Computed values

## Zn2GeSiN4 (I-42m)
r²SCAN results
mean atomic volume: 10.7 Å^3/atom

## K8AlSb4 (Fd-3m)
r2SCAN+rVV10 results
shortest Al–Sb bond length: 2.79 Å
shortest K–Al bond length: 3.48 Å
shortest K–Sb bond length: 3.60 Å

## MgCu6In (Amm2)
r²SCAN results
L* value: 88
a* value: 6
CIE b*: 19
CIELAB chroma: 20

## VSbF2 (C2/m)
r²SCAN results
average spin moment per V atom including induced moments: 2.81 μB